{"formula": "Zr3O2", "case": "(10-11) film, about 12 Å thick, with Hf for the outermost Zr", "xc": "DFT-PBEsol", "computed energy band gap [eV]": 0.0}
{"formula": "orthorhombic Cu4AuPd2", "sg": "No. 63", "xc": "DFT-r2SCAN", "density of states within about 0.4 eV of the Fermi energy [states/eV per atom]": 0.302}
{"formula": "rhombohedral Ni3C", "xc": "BLYP", "density of states within about 0.4 eV of the Fermi energy [states/eV per atom]": 0.602}
{"formula": "BaGa3", "sg": "P63/mmc", "case": "(10-11) surface, 14.5 Å film", "xc": "r2SCAN+D3(BJ)", "remark": "doubtful: it includes the strain energy of another functional's geometry", "surface formation energy [J/m²]": 0.7}